DFT results

## cubic Al [Fm$\bar{3}$m], bound vacancy–iodine pair, I in 12-fold Al coordination
r²SCAN results
remark: not checked against measurements; the small cell strains the interstitial, raising its energy
binding energy of interstitial I to the vacancy (positive if they attract, without zero-point energy): 4.06 eV
binding energy of interstitial I to the vacancy (positive if they attract, with zero-point energy): 4.06 eV